| Formula | Symmetry | Case | Method | Remark | Result |
|---|---|---|---|---|---|
| monoclinic ZrO2 | P21/c | Os on Zr's site, charge -1, spin 1/2, about C1 symmetry, nucleus: O with 3 Zr at 2.09 to 2.15 Å, 2.74 Å from the atom with the most spin | DD-PBE0 on HSE06 geometries | - | isotropic hyperfine parameter a for ¹⁷O -29.9 MHz; axial component of the ¹⁷O hyperfine tensor, (A∥ − A_iso)/2 -6.14 MHz; oxygen-17 quadrupole coupling constant (QCC) 1.35 MHz; net unpaired spin inside the atomic Voronoi polyhedron 0.046 electrons |
| ordered Hf0.5Zr0.5O2 | Pc, monoclinic | Sc–Ta defect pair (Sc_Hf–Ta_Hf), polar orthorhombic phase, Hf and Zr in alternate (001) planes, charge -1, spin 1/2, about C1 symmetry, nucleus: O with 1 Ta at 2.05 Å, 2 Zr at 2.10 to 2.20 Å and 1 Sc at 2.39 Å, 2.05 Å from the atom with the most spin | r2SCAN on HSE06 geometries | in a test radical the isotropic part was over 25% off the all-electron value | isotropic hyperfine parameter a for ¹⁷O 0.15 MHz; axial component of the ¹⁷O hyperfine tensor, (A∥ − A_iso)/2 -2.21 MHz |
| beta-gallium sesquioxide | - | Ge–O defect pair (Ge_Ga–O_i), charge 0, spin 1/2, on the Ga site with 4 O at a mean 1.84 Å, about C1 symmetry, nucleus: O with 3 Ga at 1.86 to 1.95 Å and 1 O at 2.00 Å, 2.0 Å from the atom with the most spin | DD-PBE0 on HSE06 geometries | this charge is never the stable one | isotropic hyperfine parameter a for ¹⁷O -85.6 MHz; axial component of the ¹⁷O hyperfine tensor, (A∥ − A_iso)/2 -55.8 MHz; oxygen-17 quadrupole coupling constant (QCC) -1.18 MHz; net unpaired spin inside the atomic Voronoi polyhedron 0.323 electrons |
| ferroelectric orthorhombic hafnium(IV) oxide | - | La–H defect pair (La_Hf–H_i), charge +1, spin 1/2, about C1 symmetry, nucleus: O with 1 O at 2.07 Å and 4 Hf at 2.21 to 2.29 Å, 2.07 Å from the atom with the most spin | PBEsol on HSE06 geometries | a lower, rearranged state exists; the electron may be partly the host's own | isotropic hyperfine parameter a for ¹⁷O -46.9 MHz; axial component of the ¹⁷O hyperfine tensor, (A∥ − A_iso)/2 -55.8 MHz; oxygen-17 quadrupole coupling constant (QCC) -5.11 MHz; net unpaired spin inside the atomic Voronoi polyhedron 0.351 electrons |
| magnesium monoxide (MgO) | Fm-3m, cubic | vanadium replacing Mg, charge +1, spin 1, about D4h symmetry, nucleus: O with 1 V at 2.02 Å and 5 Mg at 2.13 to 2.21 Å, 2.02 Å from the atom with the most spin, mean of 4 alike | r2SCAN on HSE06 geometries | in a test radical the isotropic part was over 25% off the all-electron value | isotropic hyperfine parameter a for ¹⁷O 0.04 MHz; axial component of the ¹⁷O hyperfine tensor, (A∥ − A_iso)/2 -2.47 MHz |
| C-type yttrium sesquioxide | - | N–Si defect pair (N_O–Si_Y), charge +3, spin 1/2, on the Y site with 6 O at a mean 2.28 Å, about C1 symmetry, nucleus: O with 4 Y at 2.22 to 2.35 Å, 3.12 Å from the atom with the most spin | DD-PBE0 on HSE06 geometries | - | isotropic hyperfine parameter a for ¹⁷O -1.58 MHz; axial component of the ¹⁷O hyperfine tensor, (A∥ − A_iso)/2 -1.28 MHz; oxygen-17 quadrupole coupling constant (QCC) 0.63 MHz; net unpaired spin inside the atomic Voronoi polyhedron 0.006 electrons |
| sapphire (aluminum(III) oxide) | - | Y–vacancy defect pair (Y_Al–V_O), charge -1, spin 1/2, about C1 symmetry, nucleus: O with 3 Al at 1.80 to 1.92 Å and 1 Y at 2.27 Å, 2.27 Å from the atom with the most spin | DD-PBE0 on HSE06 geometries | - | isotropic hyperfine parameter a for ¹⁷O -22.0 MHz; axial component of the ¹⁷O hyperfine tensor, (A∥ − A_iso)/2 -4.82 MHz; oxygen-17 quadrupole coupling constant (QCC) 2.94 MHz; net unpaired spin inside the atomic Voronoi polyhedron 0.042 electrons |
| alpha-quartz silicon(IV) oxide | - | Sn–Na defect pair (Sn_Si–Na_i), charge 0, spin 1/2, about C1 symmetry, nucleus: O with 1 Si at 1.59 Å and 1 Sn at 1.99 Å, 1.99 Å from the atom with the most spin | PBEsol on HSE06 geometries | - | isotropic hyperfine parameter a for ¹⁷O -89.9 MHz; axial component of the ¹⁷O hyperfine tensor, (A∥ − A_iso)/2 -27.4 MHz; oxygen-17 quadrupole coupling constant (QCC) 3.90 MHz; net unpaired spin inside the atomic Voronoi polyhedron 0.172 electrons |
| hafnium(IV) silicate (HfSiO4) | I41/amd, tetragonal | P–Ti defect pair (P_Si–Ti_Hf), charge -3, spin 1, about C1 symmetry, nucleus: O with 1 P at 1.56 Å and 1 Hf at 2.05 Å, 2.83 Å from the atom with the most spin | PBEsol on HSE06 geometries | - | isotropic hyperfine parameter a for ¹⁷O -15.1 MHz; axial component of the ¹⁷O hyperfine tensor, (A∥ − A_iso)/2 -2.24 MHz; oxygen-17 quadrupole coupling constant (QCC) -5.42 MHz; net unpaired spin inside the atomic Voronoi polyhedron 0.039 electrons |
| tetragonal strontium titanium trioxide | I4/mcm, tetragonal | Tc replacing Ti (Tc_Ti), charge +2, spin 1/2, about C1 symmetry, nucleus: O with 1 Tc at 1.87 Å, 1 Ti at 2.13 Å and 2 Sr at 2.73 to 2.75 Å, 1.87 Å from the atom with the most spin | r2SCAN on HSE06 geometries | some of the distortion may be the host's own; in a test radical the isotropic part was over 25% off the all-electron value | isotropic hyperfine parameter a for ¹⁷O -11.4 MHz; axial component of the ¹⁷O hyperfine tensor, (A∥ − A_iso)/2 -16.1 MHz |